{"compound": "O/Pt(1 ML)/Ir/Au(111) (ε = -4.8%)", "method": "the mean of r2SCAN and BEEF-vdW", "O adsorption energy at 1/4 ML [eV]": -1.18, "O adsorption energy from 1/4 to 1/2 ML [eV]": -0.668, "O adsorption energy from 1/2 to 1 ML [eV]": 0.39, "upright O vibration at 1/4 ML [cm⁻¹]": 466, "energy of swapping the top two layers under oxygen [eV/atom]": -0.39}